Task: estimate the DFT-r2SCAN result for NaH3PNO3 in P63 (remark: doubtful).
Answer: unit-cell edge length c 5.993 Å

Task: estimate the PET-MAD-S 1.6 (machine-learned potential) result for VWGe₄ in C2/m (remark: without LO-TO splitting).
Answer: top zone-centre optical mode 281 cm-1

Q: What does WC give for Mg₂Ga in P-62c (remark: doubtful)?
A: The DOS within ~0.4 eV of EF is 0.332 states/eV per atom.

Task: estimate the DFT-HSE06 result for a (010)-oriented surface of V₃B₄ in Immm (film 6.0 angstroms in thickness).
Answer: net spin moment 0.29 μB per atom

Q: What does v2-sregTM give for a neutral V_{Ca} center in CaNiSb₂ in P4/nmm (32-site supercell)?
A: The DOS within ~0.4 eV of EF is 0.571 states/eV per atom.

Task: estimate the DFT-r2SCAN result for Ca₄MgGa₃ in P4/mmm.
Answer: a 5.223 Å and unit-cell edge length c 7.475 Å

Task: estimate the HSE06+D3(BJ) result for a Ga_{Pt} center in PtTe₂ in C2/m (1-in-12 replacement).
Answer: DOS within ~0.4 eV of EF 0.171 states/eV per atom

Task: estimate the AM05 result for a thin (010)-oriented layer of Mg₂ZnSi (with a thickness of about 8 Å, orientation given in the ordered crystal's own axes).
Answer: DOS within ~0.2 eV of EF 0.442 states/eV per atom

Q: What does DFT-r2SCAN give for a neutral Cu_{Ga} center in CuGa₄AlTe₈ in P-42m (28-site supercell)?
A: The average nearest-neighbor outward relaxation at the defect site is -0.079 Å and the maximum atomic displacement in the host lattice is 0.116 Å.

Q: What does LC-ωPBE give for IrRh₃P₈ in P1?
A: The median energy of optical excitations is 8.998 eV.

Task: estimate the DFT-HSE06 result for Mg5PbNb2Ir8 in Cmmm (middle pair) (remark: doubtful: the average over energy may be far from the value at the Fermi level itself, and can even change the other way).
Answer: DOS within ~0.4 eV of EF 0.252 states/eV per atom

Task: estimate the r2SCAN+SOC result for Ta substituting for Nb in a sheet of HfNb2Se6 (1 in 6) (remark: doubtful: the cells may differ in a second way, such as a distortion that only some of them made, so their differences needn't come from the stated change).
Answer: DOS within ~0.4 eV of EF 0.297 states/eV per atom

Task: estimate the r2SCAN+rVV10 result for a (101)-oriented surface of Ruddlesden-Popper Sr₃Fe₂O₆ (film 11.2 angstroms in thickness) (remark: not the ground state).
Answer: surface energy per unit area 1.05 J/m^2

Q: What does DFT-PBEsol give for ScIn3AlN5 in Imm2 (remark: without LO-TO splitting)?
A: The top zone-centre optical mode is 655 cm-1.

Q: What does DFT-PBEsol give for a Cl_{Te} center (site 2 of 2) in Y₈As₃Te₄S in R-3m (12.5% Cl doping)?
A: The DOS within ~0.4 eV of EF is 0.389 states/eV per atom.

Task: estimate the r2SCAN+rVV10 result for a neutral V_{Cl} center (site 2 of 3) in TiN₃Cl₃ in P-1 (28-site supercell).
Answer: net magnetic moment of the simulation cell (spin only) 1 μB and largest atomic spin magnetic moment 0.535 μB